First-principles data

dissociation of gas-phase CoCl2(OH2) on electron capture into neutral Cl and a loose fragment complex of overall formula CoCl(OH2)⁻ by PBE0-D3(BJ)//ωB97X-D3(BJ) (remark: not checked against measurements; a ground state's spin is unsure) -> thermochemical onset at 0 K 3.05 eV
ligand redistribution TiI4(g) + Zn(C2H5)2(g) → Ti(C2H5)I3(g) + Zn(C2H5)I(g) by transition-state theory with Eckart tunneling on ωB97M-V//ωB97X-D3(BJ) (remark: not checked against measurements; part of the path wasn't followed, so the barrier may be higher; overstated, as the saddle lies below the reactants) -> log10 of the per-collision reaction probability at 100 °C in the high-pressure limit -5.4, log10 of the per-collision reaction probability at 200 °C in the high-pressure limit -5.5, log10 of the per-collision reaction probability at 300 °C in the high-pressure limit -5.6, log10 of the per-collision reaction probability at 400 °C in the high-pressure limit -5.6
monoclinic (P21/c) Hf0.5Zr0.5O2 with Y on 3.12% of the cation sites, Gd on 3.12% of the cation sites and compensating vacancies on 1.56% of the O sites, stress-free, one quasi-random Hf15Zr15YGdO63 cell by HSE06 on r2SCAN+rVV10 geometries (remark: not checked against measurements; 4f levels left out) -> theoretical bandgap energy (counting any defect levels) 5.28 eV
H_i defect in amorphous In-Ga-Zn oxide, cation ratio In:Ga:Zn = 3:1:1, sample #2 (168 atoms), Fermi level at the CBM, relative to ½H2 by DFT (r2SCAN) (remark: a learned potential made the glass; not checked against measurements; the trap may ionise in a larger cell) -> formation energy of the charge -1 defect at its most stable site as an OH group with two electrons trapped alongside 0.50 eV
interstitial O in amorphous In-Zn oxide (In:Zn = 2:1), at a site where it rests at charge 0 as a peroxide ion, with O bonded to Zn at 2.03 Å, In at 2.18 Å, Zn at 2.44 Å, and O bonded to Zn at 2.09 Å, In at 2.28 Å, In at 2.56 Å, Fermi level at the conduction band minimum, against ½O2 by HISS (remark: a learned potential made the glass; not checked against measurements, and a related check on crystals missed; a single hole may be bound too weakly; one site in one model) -> formation energy in charge state -1 0.35 eV
gas-phase reaction Ge(iBu)Cl3 → GeCl3 + iBu by ωB97M(2)//PBE0-D3(BJ) -> BDE_298 333.5 kJ/mol
SiCl2(CH3)2(a) → SiCl(CH3)2(a) + Cl(a) on the Cu(111) facet by rev-vdW-DF2 -> d(Si–Cl) at the transition state for the bond being cleaved 2.22 angstrom, magnitude of the TS imaginary frequency with the slab atoms held fixed 142 cm-1, Bader charge on the adsorbate in the transition state (net) -0.17 e, zero-point vibrational energy correction to the forward reaction barrier -0.02 eV
gas-phase reaction [LaEt3]2 → 2 LaEt3 by ωB97M-V//PBE0-D3(BJ) (remark: not checked against measurements) -> dissociation enthalpy at 298 K 201.3 kJ/mol, reaction Gibbs free energy at 298 K and 1 bar 145 kJ/mol, reaction Gibbs free energy at 500 K and 1 bar 107 kJ/mol, reaction Gibbs free energy at 700 K and 1 bar 70 kJ/mol
aluminium (Fm-3m, No. 225), substitutional Cr atom by RPBE (remark: the same calculation in PBEsol missed its lab check) -> principal value of the isotropic elastic dipole tensor, P (positive = expansive) -3.2 eV
gaseous SnClI3, name: chlorotriiodotin by ωB97M-V without VV10//ωB97X-D3(BJ) -> permanent electric dipole moment 1.10 D
H-terminated Ge(001)-(2×1) except at the reaction site, reaction BH3(g) → BH2* + H* (dissociative adsorption; BH2 goes to the Sn atom and H to the Ge atom) at the two atoms of one dimer (bare Ge and bare Sn), surface cell area 2.56 nm² by transition-state theory on HSE06-D3(BJ)//r2SCAN+rVV10 (remark: r2SCAN+rVV10 missed its lab check on barriers) -> log10(k/s⁻¹) from the adsorbed state at 300 °C 11.4, log10(k/s⁻¹) from the adsorbed state at 400 °C 11.7, log10(k/s⁻¹) from the adsorbed state at 500 °C 11.8
H at the Σ3 (111)[1-10] symmetric tilt grain boundary (coherent twin) in fcc Rh, interstitial, 1.33 solute atoms per nm² by r2SCAN + Landauer transport (remark: this method missed its lab check on pure metals' clean boundaries; the solute hardly binds there; the solute's site lies off the boundary plane; may not be converged) -> Δγ_GB (specific resistance change from the clean GB) 0.0041 fΩ m², specific resistance 0.0777 fΩ m², 1 − T̄ (T̄ = mean electron transmission probability) 14.7 %, Landauer conductance per unit cross-sectional area 1.889 ×10¹⁵ S/m²
gas-phase reaction As(NHMe)3 → AsH(NHMe)2 + HN=CH2 by PBE0-D3(BJ) -> transition-state imaginary wavenumber (magnitude) 578 cm-1, r‡(C···H), breaking 1.356 angstrom, r‡(As···N), breaking 2.501 angstrom, interatomic distance between arsenic and hydrogen in the transition state, for the bond that forms 1.826 angstrom
cleavage of the Si–O bond by H3PO4 in water for the Si(OSiH3)(OH)2-OH cluster model of SiO2, associative pathway, 3 additional explicit waters, etchant concentration 1 mol/L by r2SCAN-D4/SMD//B3LYP-D4 (remark: this method missed its lab check) -> G_rel of the reactant complex (RC) at 25 °C, with the infinitely separated reactants set to zero 7.5 kJ/mol, ΔG‡(TS1) vs. separated reactants (Si–O formation + H transfer, 25 °C) 43.8 kJ/mol, Gibbs energy of the addition intermediate at 25 °C measured from the isolated reactants 47.1 kJ/mol, Gibbs free energy of TS2 (Si–O bond cleavage) relative to the separated reactants at 25 °C 52.0 kJ/mol, relative Gibbs energy of the post-reaction complex (25 °C, separated reactants as zero) 2.4 kJ/mol
InGaZnO4 with an amorphous structure, O atom (neighbours In at 2.09 Å (which has 5 O), In at 2.10 Å (5 O), In at 2.14 Å (5 O); 2.63 Å from the defect) at an O vacancy (charge +2; the missing O was bonded to 2 In and 2 Zn; nearest metals Zn at 2.2 Å, In at 2.4 Å, In at 2.4 Å, Ga at 3.0 Å and Zn at 3.5 Å) by LAK ΔSCF on r2SCAN geometries (remark: not checked against measurements; a learned potential made the glass; includes a lasting rearrangement of the glass; without the cell's charged background, about 0.2 eV higher per unit of positive charge) -> O 1s BE shift vs. mean O BE of the defect-free film -0.04 eV
platinum (Fm-3m, No. 225), freestanding (111) thin film (t = 1.81 nm), 8 ML, T = 300 K, I ∥ [10-1] by PBEsol + non-self-consistent spin-orbit coupling (remark: not checked against measurements) -> Sharvin conductance per unit width 35.8 G₀/nm, ballistic Landauer conductance per cross-sectional area G/A 1.53 ×10¹⁵ S/m², Sharvin conductance per unit area relative to the bulk value 0.870, CRTA conductivity divided by the bulk value at identical τ 0.734
vacancy-compensated Sm-doped Pca2₁ HfO2, Sm on 12.5% of cation sites and vacancies on 3.12% of O sites, zero external stress, random alloy modelled by one Hf28Sm4O62 SQS by DFT (LDA) (remark: not checked against measurements) -> bulk modulus (Voigt–Reuss–Hill average) 217 GPa, shear modulus G (VRH) 92 GPa
wurtzite Al0.75Sc0.25N with B on 2.08% of the cation sites, stress-free, one quasi-random Al35Sc12BN48 cell by DFT (r2SCAN) -> √(C_33^D/ρ) 9.36 km/s
intermetallic Mo3Al (Pm-3n, No. 223), Mo-site W by DFT (r2SCAN) -> relaxation volume in a 216-site supercell 0.3 Å3, minimum interatomic distance between the defect atom and Mo 2.49 angstrom, QTAIM charge of the W defect atom -0.88 e
hexagonal germanium(IV) oxide, O-site vacancy, charge +1, spin 1/2, about C1 symmetry, nucleus: O with 2 Ge at 1.74 to 1.77 Å, 1.77 Å from the atom with the most spin, the lower in isotropic coupling's size of 2 such by hybrid DFT (HSE06) (remark: this charge is never the stable one) -> a_iso(¹⁷O) -27.5 MHz, ¹⁷O anisotropic hfi parameter (A∥ − a)/2 -22.2 MHz, ¹⁷O C_Q -6.79 MHz, quadrupolar asymmetry parameter η_Q 0.87, net spin within the atom's Voronoi cell 0.124 electrons, net s-electron spin within the atom's projector augmented-wave sphere 0.004 electrons
third transition state in the aqueous cleavage of the Si-N bond of Si(OH)3-NH2 (a cluster model of silicon nitride) by F⁻, 2 further explicit waters, etchant at 1 mol/L, associative path; at this point: H transfer by ωB97M-V/SMD//B3LYP-D4 -> WBI of the Si–N bond to the leaving group 0.39, IAO atomic charge at the Si centre 1.87 e, leaving-nitrogen IAO charge -0.78 e
gas-phase protolysis Ir(EtCp)(chd) + HI → Ir(chd)I + EtCpH, EtCpH: 1-ethylcyclopentadiene, chd: 1,3-cyclohexadiene by r2SCAN-D4//ωB97X-D3(BJ) (remark: the same calculation in ωB97M-V missed its lab check on transition metals' reaction enthalpies) -> ΔH_rxn at 298 K 67.6 kJ/mol
a 5-layer stack of MoS2 in AbA BcB AbA CaC AbA stacking, sites lettered from the bottom, anions in capitals by rev-vdW-DF2 with spin-orbit coupling (remark: not checked against measurements) -> conduction band edge at a fraction 0.56 of the path from Γ to K with respect to the vacuum level above the slab -4.608 eV, wavefunction weight on layer 1 from the bottom at the conduction band edge E_c 4 %, wavefunction weight on layer 2 from the bottom at the conduction band edge E_c 11 %, wavefunction weight on layer 3 from the bottom at the conduction band edge E_c 29 %, wavefunction weight on layer 4 from the bottom at the conduction band edge E_c 42 %, wavefunction weight on layer 5 from the bottom at the conduction band edge E_c 14 %
wurtzite-type GaN with scandium substituted on 25% of the cation sites, (0001) film, +1% biaxial strain, one Ga36Sc12N48 SQS by DFT (LDA) (remark: not checked against measurements) -> √(C_33^D/ρ) 7.12 km/s
monoclinic (P21/c) ZrO2 with Sr on 6.25% of the cation sites and compensating vacancies on 3.12% of the O sites, clamped to the polar phase's (001) plane at 0% biaxial strain, in its own lowest orientation, one quasi-random Zr30Sr2O62 cell by r2SCAN+rVV10 -> V/N_cation 35.30 Å3, (σ_xx + σ_yy)/2 with z along the plane normal, tensile positive -1.0 GPa
gas-phase dissociative electron attachment e⁻ + Hf(NMe2)(OH) → Hf(OH) + NMe2⁻ by CCSD(T)//ωB97X-D3(BJ) (remark: not checked against measurements) -> thermochemical onset at 0 K 3.47 eV
metallic silver (Fm-3m, No. 225), hop of a single Mg impurity into an adjacent Ag vacancy, jump vector (0, 0.5, 0.5) in fractional coordinates, jump length 2.9 Å by DFT (r2SCAN) (remark: not checked against measurements) -> migration barrier 0.39 eV
the aqueous cleavage of the Zn-O bond of Zn(OH)(H2O)2-OSn(OH)3 (a cluster model of an oxide of In, Ga, Zn or Sn, such as IGZO or ITO) by HF with H3O⁺, 3 further explicit waters, etchant at 1 mol/L, its parts already together, a path on which the metal first binds the new group by ωB97M-V/C-PCM//B3LYP-D4 (remark: this method missed its lab check; no saddle was found, so a constrained structure stands in for it; includes the metal's uptake of water; the metal may hold too few waters; forms with a further bridge, which can be much lower, were left out) -> free energy of the third transition state (Zn-O bond breaking) with respect to the isolated reactants at 25 °C -127.3 kJ/mol
monoclinic (P21/c) Hf0.5Zr0.5O2 with Y on 6.25% of the cation sites and compensating vacancies on 1.56% of the O sites, clamped to the polar phase's (001) plane at +2% biaxial strain, in its own lowest orientation, one quasi-random Hf15Zr15Y2O63 cell by r2SCAN+rVV10 -> V/N_cation 35.23 Å3, (σ_xx + σ_yy)/2 with z along the plane normal, tensile positive 0.0 GPa
single Al atom on freestanding 1H-NbS2 monolayer with one S vacancy in the top S layer, binding site reached from above the sheet by rev-vdW-DF2 -> QTAIM charge of Al 1.07 e, μ_Al (Hirshfeld) 0.00 μ_B, total spin magnetic moment 0 μ_B, shortest aluminum–sulfur distance 2.29 angstrom, shortest aluminum–niobium distance 2.71 angstrom
amorphous phase of In-Ga-Zn-O with 2:1:1 cation stoichiometry, Zn atom (bonded to 4 O at 1.92 to 2.12 Å), no defects, quench #5 by HSE06 on r2SCAN geometries (remark: such values missed their lab check; a learned potential made the glass) -> ⁶⁷Zn quadrupole coupling constant (C_Q) -18.2 MHz
wurtzite AlN(0001) slab between two VN(001) contacts held at equal potential, 8 cation planes thick, rock-salt VN strained to fit the film, abrupt single-domain model, at the interface that the polarization points away from by r2SCAN+rVV10 (remark: not checked against measurements; the electrode is strained by up to 7.3%; an electrode reconstructed) -> area-normalised count of contacts from film nitrogen to electrode vanadium 17.2 per nm², shortest N(film)–V(electrode) distance 1.99 angstrom, mean separation of film N and electrode V atoms in contact across the interface 2.20 angstrom, area-normalised count of contacts from film aluminum to electrode vanadium 29.2 per nm², shortest Al(film)–V(electrode) distance 2.68 angstrom, mean separation of film Al and electrode V atoms in contact across the interface 3.01 angstrom